| Compound | Symmetry | System | Functional | Remark | Result |
|---|---|---|---|---|---|
| AlCo<sub>2</sub>Rh(110) surface | No. 47 | 6.3 Å thick film | LDA | - | density of states within about 0.2 eV of the Fermi level 1.338 states/eV per atom; spin polarisation near the Fermi level -43.43 %; largest spin moment on one atom 1.385 μB |
| GeMnNb(10-10) surface | No. 189 | 5.5 Å thick film | PBE | - | density of states within about 0.2 eV of the Fermi level 0.860 states/eV per atom; spin polarisation near the Fermi level -0.86 %; largest spin moment on one atom 2.738 μB |
| HfSi<sub>4</sub>Ti(110) surface | No. 22 | 8.5 Å thick film | PBEsol | - | density of states within about 0.2 eV of the Fermi level 0.613 states/eV per atom |
| titanium monosilicide(100) surface | No. 65 | 9.0 Å thick film | r2SCAN+rVV10 | - | density of states within about 0.2 eV of the Fermi level 0.712 states/eV per atom |
| Ru3Ga4 | C2/m | (001) surface, 14.3 Å film | PBEsol | - | density of states within about 0.2 eV of the Fermi level 0.817 states/eV per atom |
| GeNi<sub>2</sub>Si(010) surface | No. 11 | 6.8 Å thick film | PBEsol | - | density of states within about 0.2 eV of the Fermi level 0.448 states/eV per atom |
| L10 AuPd(110) surface | No. 123 | 10.0 Å thick film | r2SCAN | doubtful | density of states within about 0.2 eV of the Fermi level 0.759 states/eV per atom |
| Cu<sub>2</sub>Ti | - | (001) film, about 9 Å thick, orientation given in the ordered crystal's axes, with ruthenium in place of the outermost copper | PBEsol | - | density of states within about 0.2 eV of the Fermi level 0.804 states/eV per atom |
| AgIn | C2/m | - | rev-vdW-DF2 | - | density of states within about 0.2 eV of the Fermi level 0.326 states/eV per atom |
| MoSi<sub>2</sub>Ti | - | (100) film, approximately 8 Å thick, indexed in the unit cell of the ordered structure | PBE+rVV10L | - | density of states within about 0.2 eV of the Fermi level 0.738 states/eV per atom |
| TaW<sub>2</sub> | - | (001) film, parent-cubic {110} orientation, with a thickness of about 14 Å | rev-vdW-DF2 | - | density of states within about 0.2 eV of the Fermi level 0.608 states/eV per atom |
| cobalt disilicide | - | (110) film, roughly 8 Å in thickness, outermost Si sites occupied by W | LDA | - | density of states within about 0.2 eV of the Fermi level 1.219 states/eV per atom; largest spin moment on one atom 0.000 μB |
| Cu<sub>2</sub>Te<sub>2</sub>Tl | No. 139 | - | LDA | - | density of states within about 0.2 eV of the Fermi level 0.346 states/eV per atom |
| hafnium(IV) selenide | No. 194 | - | PBE+D3(BJ) | doubtful | density of states within about 0.2 eV of the Fermi level 0.158 states/eV per atom |
| AsBrPt | No. 156 | - | PBE+D3(BJ) | doubtful | density of states within about 0.2 eV of the Fermi level 0.119 states/eV per atom |
| NbRu<sub>2</sub>Ti(110) surface | No. 123 | 4.3 Å thick film | r2SCAN | doubtful | density of states within about 0.2 eV of the Fermi level 0.744 states/eV per atom |
| AuSn | - | (10-10) film, roughly 12 Å in thickness, outermost Sn sites occupied by Cd | PBE | doubtful | density of states within about 0.2 eV of the Fermi level 0.402 states/eV per atom |
| rock-salt hafnium(III) nitride(110) surface | - | 4.8 Å thick film | PBE | - | density of states within about 0.2 eV of the Fermi level 0.674 states/eV per atom |
| platinum(110) surface | - | 20.8 Å thick film | r2SCAN+rVV10 | - | density of states within about 0.2 eV of the Fermi level 1.656 states/eV per atom |
| molybdenum monocarbide | - | (11-20) film, roughly 7 Å in thickness, outermost C sites occupied by Si | r2SCAN | - | density of states within about 0.2 eV of the Fermi level 0.568 states/eV per atom |
| As<sub>2</sub>CaPd<sub>2</sub> | - | (100) film, about 9 Å thick, orientation given in the ordered crystal's axes, with phosphorus in place of the outermost arsenic | LDA | doubtful | density of states within about 0.2 eV of the Fermi level 0.479 states/eV per atom |
| Fe<sub>3</sub>Ga | - | (111) film, roughly 8 Å in thickness, outermost Fe sites occupied by Ni | LDA | - | density of states within about 0.2 eV of the Fermi level 0.861 states/eV per atom; spin polarisation near the Fermi level -56.22 %; largest spin moment on one atom 2.431 μB |
| metallic silver(111) surface | - | 4.7 Å thick film | PBEsol | doubtful | density of states within about 0.2 eV of the Fermi level 0.296 states/eV per atom |
| C<sub>6</sub>Hf<sub>5</sub>Nb(010) surface | No. 12 | 9.8 Å thick film | PW91 | - | density of states within about 0.2 eV of the Fermi level 0.340 states/eV per atom |